Calculated properties

With optB86b-vdW, we obtain for CaMg4NbO6 (C2/m) (remark: doubtful: it includes the strain energy of another functional's geometry) an energy relative to the composition-weighted average of Mg5NbO6 and Ca5NbO6 in their C2/m forms of 8.424 meV/atom.